First-principles data

When AuCu3-type YIn3 in Pm-3m is calculated with SCAN, the density of electronic states g(E) within roughly 0.2 eV on either side of the Fermi level is 0.438 states/eV per atom. We ran WC on AsBeLi in P4/nmm (ε_[100] = -2%, uniaxial) and found that its average electron effective mass is 0.29 m₀.